B20 PtAl in P213 / MS2 (remark: doubtful: it includes the strain energy of another functional's geometry) / E_form: -1.03 eV per atom; vs experimental value: formation enthalpy -47.95 kcal/mol (298 K)
Hf2S in P63/mmc / PET-OMat-S (machine-learned potential) / E_form: -1.04 eV per atom
BiSbTe3 in P2/m, two-dimensional (2D) nanosheet, 1L nanosheet / HSE06@PBE / conduction band minimum below the vacuum level: 4.03 eV
Cd2ZnTe3 in P3m1, (11-20)-oriented surface, film thickness 4.5 Å / PBE+D3(BJ) / IP: 5.34 eV